## tetragonal intermetallic Ir5CoAl4 (110) (space group P4/mmm), thickness t = 6.3 Å
r²SCAN results
electron work function: 5.01 eV